Q: What does WC give for a (010)-oriented Ir5Ta surface (space group #65) (11.6 Å film) (remark: doubtful: it includes the strain energy of another functional's geometry)?
A: The surface formation energy is 2.96 J/m^2.

Q: What does hybrid DFT (HSE06) give for BaSrSn3O8 (space group Cm)?
A: The median optical transition energy is 10.80 eV.